- CaMg4Ag (space group Pmma), (101) surface, ending in Mg over Ca: r²SCAN workfunction 3.23 eV
- Ge3Hf5(10-10) surface (space group No. 193), outermost layer Ge, subsurface Hf: r²SCAN workfunction 4.39 eV
- AgSiY(0001) surface (space group No. 189), outermost layer Y3Si, subsurface Ag3Si2: r²SCAN workfunction 3.68 eV
- Al2Mg9Sr(101) surface (space group No. 141), outermost layer 2 Mg, subsurface Al: r²SCAN workfunction 3.60 eV
- Bi3PtO7 (space group C2221), (110) surface, ending in 2 Bi over 2 O: r²SCAN workfunction 4.29 eV
- La4PtSTe2(001) surface (space group No. 10), outermost layer a half-occupied layer of Te, subsurface La: r²SCAN+rVV10 workfunction 4.55 eV
- Nd3Ni2Sn7 (space group Cmmm), (001) surface, ending in Nd2Sn3 over NdNi2Sn4: r²SCAN workfunction 3.56 eV
- Fe3Ga2Mn3(001) surface (space group No. 47), outermost layer MnGa, subsurface 2 Fe: r²SCAN workfunction 4.58 eV
- A15 AuV3(100) surface (space group No. 223), outermost layer a half-occupied layer of V, subsurface V2Au: r²SCAN workfunction 4.13 eV
- Y6Zn23(111) surface (space group No. 225), outermost layer 3 Zn, subsurface 3 Y: r²SCAN workfunction 3.56 eV
- Au4Ge4La3(001) surface (space group No. 71), outermost layer La, subsurface 2 Au: r²SCAN workfunction 2.67 eV
- LaPd5(10-10) surface (space group No. 191), outermost layer Pd, subsurface 2 Pd: r²SCAN workfunction 5.24 eV